Computed values

With r²SCAN, we obtain for an O atom (bonded to 3 In and 1 Zn; 3.60 Å from the defect) at interstitial H (charge +1; as a hydroxyl; nearest metals Zn at 2.3 Å, Zn at 2.5 Å, Zn at 2.8 Å, Ga at 3.1 Å and Zn at 3.1 Å) in amorphous 3:1:2 indium-gallium-zinc oxide (remark: such values missed their lab check; a learned potential made the glass) a quadrupole coupling C_Q of ¹⁷O of -3.30 MHz and a field-gradient asymmetry η of 0.20.
Calculations on an O atom (bonded to 3 Ga; 3.97 Å from the defect) (the higher in coupling of 2 such) at interstitial H (charge -1; as a hydroxyl; nearest metals Ga at 2.4 Å, Ga at 2.6 Å, Ga at 2.6 Å, Ga at 2.7 Å and Ga at 2.8 Å) in amorphous Ga2O3 with r²SCAN (remark: such values missed their lab check; a learned potential made the glass; metals trap two of the electrons; includes a lasting rearrangement of the glass) yield a quadrupole coupling C_Q of ¹⁷O of 4.99 MHz and a field-gradient asymmetry η of 0.66.
Calculations on an O atom (bonded to 2 In, 1 Ga and 1 Zn; 3.57 Å from the defect) at interstitial H (charge -1; as a hydroxyl; nearest metals Zn at 2.6 Å, In at 2.9 Å, In at 2.9 Å, Ga at 3.0 Å and In at 3.1 Å) in amorphous 3:1:1 indium-gallium-zinc oxide with r²SCAN (remark: such values missed their lab check; a learned potential made the glass; it may ionize in a larger cell; metals trap two of the electrons, and in HSE06 such forms are almost never as stable as charge +1) yield a quadrupole coupling C_Q of ¹⁷O of -2.29 MHz and a field-gradient asymmetry η of 0.23.
With HSE06 on r²SCAN geometries, we obtain for an O atom (bonded to 1 In, 1 Ga and 1 Zn; to 1 In, 1 Ga and 2 Zn without the defect; 3.56 Å from the defect) at an O vacancy (charge +2; the missing O was bonded to 1 Ga and 3 Zn; nearest metals Zn at 2.1 Å, Zn at 2.3 Å, Ga at 2.9 Å, Zn at 2.9 Å and Zn at 3.4 Å) in amorphous 1:1:2 indium-gallium-zinc oxide (remark: such values missed their lab check; a learned potential made the glass) a quadrupole coupling C_Q of ¹⁷O of 6.44 MHz.
With LAK on r²SCAN geometries, we obtain for an O atom (bonded to 1 In and 3 Zn; 1.98 Å from the defect) at an O vacancy (charge +2; the missing O was bonded to 2 In and 2 Zn; nearest metals Zn at 2.1 Å, Zn at 2.5 Å, In at 2.5 Å, Zn at 2.9 Å and In at 2.9 Å) in amorphous indium-zinc oxide (1:3 In:Zn) (remark: such values missed their lab check; a learned potential made the glass; includes a lasting rearrangement of the glass) a quadrupole coupling C_Q of ¹⁷O of 2.52 MHz.
With HSE06 on r²SCAN geometries, we obtain for an O atom (bonded to 1 In and 3 Zn at 1.93 to 2.35 Å) in amorphous indium-zinc oxide (2:1 In:Zn) (non-defective cell, melt-quench realization 7) (remark: such values missed their lab check; a learned potential made the glass) a quadrupole coupling C_Q of ¹⁷O of 0.54 MHz.
With LAK on r²SCAN geometries, we obtain for an O atom (of a hydroxyl; neighbours Ga at 2.08 Å (which has 5 O), In at 2.18 Å (5 O), In at 2.38 Å (6 O); H at 0.989 Å; 0.99 Å from the defect) at interstitial H (charge +1; as a hydroxyl; nearest metals Ga at 2.4 Å, Zn at 2.5 Å, In at 2.6 Å, In at 2.8 Å and Zn at 3.4 Å) in amorphous 1:4:1 indium-gallium-zinc oxide (remark: such values missed their lab check; a learned potential made the glass) a quadrupole coupling C_Q of ¹⁷O of -5.53 MHz and a field-gradient asymmetry η of 0.40.
Calculations on an O atom (bonded to 3 In; 3.82 Å from the defect) at interstitial H (charge -1; as a hydroxyl; nearest metals Zn at 2.3 Å, In at 2.6 Å, Ga at 2.8 Å, In at 2.9 Å and Zn at 3.0 Å) in amorphous In-Ga-Zn oxide (In:Ga:Zn = 5:1:3) with HSE06 on r²SCAN geometries (remark: such values missed their lab check; a learned potential made the glass; it may ionize in a larger cell; metals trap two of the electrons, and in HSE06 such forms are almost never as stable as charge +1) yield a quadrupole coupling C_Q of ¹⁷O of 6.14 MHz.
Calculations on an O atom (bonded to 3 In; 2.65 Å from the defect) at an O vacancy holding two H (charge 0; as two H on metals; the missing O was bonded to 3 In and 1 Ga; nearest metals In at 2.1 Å, Ga at 2.2 Å, In at 2.3 Å, In at 2.4 Å and In at 3.3 Å) in amorphous In-Ga oxide (In:Ga = 3:1) with LAK on r²SCAN geometries (remark: such values missed their lab check; a learned potential made the glass) yield a quadrupole coupling C_Q of ¹⁷O of 4.37 MHz.
With HSE06 on r²SCAN geometries, we obtain for an O atom (bonded to 3 Ga; 3.22 Å from the defect) at interstitial H (charge -1; as a hydroxyl; nearest metals Zn at 2.4 Å, Ga at 2.5 Å, Ga at 2.6 Å, Zn at 2.7 Å and Ga at 3.0 Å) in amorphous Ga-Zn oxide (Ga:Zn = 1:1) (remark: such values missed their lab check; a learned potential made the glass; metals trap two of the electrons; includes a lasting rearrangement of the glass) a quadrupole coupling C_Q of ¹⁷O of 4.62 MHz.
With HSE06 on r²SCAN geometries, we obtain for an O atom (bonded to 1 In and 2 Ga; 3.38 Å from the defect) at interstitial H (charge +1; as a hydroxyl; nearest metals Ga at 2.4 Å, In at 2.5 Å, Ga at 2.5 Å, Ga at 2.8 Å and Ga at 3.0 Å) in amorphous In-Ga-Zn oxide (In:Ga:Zn = 2:3:1) (remark: such values missed their lab check; a learned potential made the glass; includes a lasting rearrangement of the glass) a quadrupole coupling C_Q of ¹⁷O of 4.84 MHz.
With HSE06 on r²SCAN geometries, we obtain for an O atom (bonded to 1 In and 2 Ga; 2.85 Å from the defect) at an O vacancy holding one H (charge +1; as H on metal; the missing O was bonded to 2 In and 2 Ga; nearest metals Ga at 2.1 Å, In at 2.2 Å, Ga at 2.4 Å, In at 2.9 Å and In at 3.4 Å) in amorphous indium-gallium oxide (1:1 In:Ga) (remark: such values missed their lab check; a learned potential made the glass; the structure isn't a minimum in HSE06) a quadrupole coupling C_Q of ¹⁷O of 6.13 MHz.